First-principles data

LDA predicts that tetragonal potassium iron(II) fluoride (KFeF3) in P4/mmm, tetragonal has an electronic DOS in a window of about ±0.4 eV centered on the Fermi energy of 0.668 states/eV per atom and a maximum local spin moment of 3.758 Bohr magnetons. When KFeF3 (perovskite, Pm-3m) is measured, the ordered moment is 4.4 μB (for Fe, neutron diffraction). rev-vdW-DF2 predicts that orthorhombic InB5As6 in Amm2, orthorhombic (at 6 gigapascals) has an electronic DOS in a window of about ±0.4 eV centered on the Fermi energy of 0.145 states/eV per atom. PBEsol gives FeGeSi in Fmmm (+3% biaxial strain in the (001) plane, other dimensions held) an electronic DOS in a window of about ±0.4 eV centered on the Fermi energy of 0.495 states/eV per atom, a maximum local spin moment of 1.211 Bohr magnetons, a strain-induced change in total energy of 27.87 meV/atom and an average in-plane normal stress (+ tensile, − compressive) of 10.81 GPa. optB88-vdW gives Bi-2212 (Bi2Sr2CaCu2O8) in I4/mmm, tetragonal (at 4.5 gigapascals) (remark: doubtful) an electronic DOS in a window of about ±0.4 eV centered on the Fermi energy of 0.163 states/eV per atom. r2SCAN+D3(BJ) predicts that Sc3B5N8 in P3m1 (on the lattice of Al3B5N8) has an electronic DOS in a window of about ±0.4 eV centered on the Fermi energy of 0.239 states/eV per atom. PBE predicts that Mn4ZnO8 in C2/m (+1.6% biaxial strain in the (001) plane) has an electronic DOS in a window of about ±0.4 eV centered on the Fermi energy of 0.324 states/eV per atom, a spin polarization near E_F of 47.33 %, a maximum local spin moment of 3.461 Bohr magnetons and an average in-plane normal stress (+ tensile, − compressive) of 4.362 GPa. PBEsol predicts that W3TlO9 in P6mm (-3.6% biaxial strain in the (10-10) plane, other dimensions held) has an electronic DOS in a window of about ±0.4 eV centered on the Fermi energy of 0.136 states/eV per atom. PBEsol gives trigonal AgSbOSe in P3m1, trigonal an electronic DOS in a window of about ±0.4 eV centered on the Fermi energy of 0.349 states/eV per atom. BLYP gives trigonal In4GaAs3N8 in P3m1, trigonal an electronic DOS in a window of about ±0.4 eV centered on the Fermi energy of 0.114 states/eV per atom. PBEsol predicts that Cu6SbAsSe8 in Amm2 has an electronic DOS in a window of about ±0.4 eV centered on the Fermi energy of 0.390 states/eV per atom. PBEsol gives monoclinic Hf3C2N in C2/m, monoclinic an electronic DOS in a window of about ±0.4 eV centered on the Fermi energy of 0.191 states/eV per atom. LDA gives orthorhombic ZrTi2NbSi8 in Pmm2, orthorhombic an electronic DOS in a window of about ±0.4 eV centered on the Fermi energy of 0.345 states/eV per atom. PBEsol gives rhombohedral Au2O3Cl in R-3m, rhombohedral (remark: doubtful) an electronic DOS in a window of about ±0.4 eV centered on the Fermi energy of 0.861 states/eV per atom. PBE+D3(BJ) gives Cu2Cd5 in P63/mmc (+1.5% uniaxial strain along [0001], other dimensions held) an electronic DOS in a window of about ±0.4 eV centered on the Fermi energy of 0.240 states/eV per atom. PBEsol gives orthorhombic RuMo3Si8 in Cmmm, orthorhombic (uniaxial [010] strain of +2%) an electronic DOS in a window of about ±0.4 eV centered on the Fermi energy of 0.366 states/eV per atom, a strain-induced change in total energy of 6.655 meV/atom and a σ_uniaxial (tensile > 0) of 7.184 GPa. LDA predicts that Mo6SnS8 Chevrel phase (uniaxial [0001] strain of -0.8%) (remark: doubtful) has an electronic DOS in a window of about ±0.4 eV centered on the Fermi energy of 0.476 states/eV per atom. PBEsol gives trigonal W3Nb3Al2C4 in P3m1, trigonal (constrained to the Ti3Nb3Al2C4 lattice) an electronic DOS in a window of about ±0.4 eV centered on the Fermi energy of 0.485 states/eV per atom. PBEsol predicts that hexagonal ordered W0.25Mo0.75N in P63mc, hexagonal (-1% equibiaxial strain in (0001)) has an electronic DOS in a window of about ±0.4 eV centered on the Fermi energy of 0.407 states/eV per atom, a strain-induced change in total energy of 4.012 meV/atom and an average in-plane normal stress (+ tensile, − compressive) of -6.907 GPa. PBE predicts that hexagonal Hf5Si3 in P63/mcm, hexagonal has an electronic DOS in a window of about ±0.4 eV centered on the Fermi energy of 0.473 states/eV per atom. r2SCAN+rVV10 predicts that monoclinic W2Hf2S3Te5 in Pm, monoclinic (constrained to the W2Mo2S3Te5 lattice) has an electronic DOS in a window of about ±0.4 eV centered on the Fermi energy of 0.625 states/eV per atom. PBE+D2 predicts that orthorhombic SbB5N6 in Amm2, orthorhombic has an electronic DOS in a window of about ±0.4 eV centered on the Fermi energy of 0.202 states/eV per atom. PBEsol predicts that orthorhombic TaWSe4 in Pmmn, orthorhombic (remark: doubtful) has an electronic DOS in a window of about ±0.4 eV centered on the Fermi energy of 0.448 states/eV per atom. r2SCAN predicts that MgCd3Cu2O6 in P3m1 has an electronic DOS in a window of about ±0.4 eV centered on the Fermi energy of 0.273 states/eV per atom. WC gives orthorhombic iron distannide (FeSn2) in Fmmm, orthorhombic an electronic DOS in a window of about ±0.4 eV centered on the Fermi energy of 0.567 states/eV per atom and a maximum local spin moment of 1.845 Bohr magnetons. In experiments on FeSn2 (C16 (CuAl2 type), I4/mcm), the ordered moment is 1.64 μB (for Fe, 5 K).